compound & system & method & lattice parameter a [Å] & mean NN distance [Å] & thickness between the outermost atoms [Å] & average bond length from Se to its 3 closest atoms [Å] \\
\hline
PtSSe & sheet & PBE & 3.657 & 2.454 & 2.542 & 2.499 \\